Calculated properties

CsTlPu2Cl8 [P2/m] by HSE06 hybrid DFT -> calculated bandgap energy 3.6 eV
La2O5SrZn [I4/mcm, #140] by r2SCAN meta-GGA -> calculated bandgap energy 3.7 eV
AcRb3Te6U2 [C2/m, #12] by r2SCAN+rVV10 -> calculated bandgap energy 0.5 eV
Ag2Br8NbRb [P-1, #2] by HSE06 hybrid DFT -> calculated bandgap energy 0.8 eV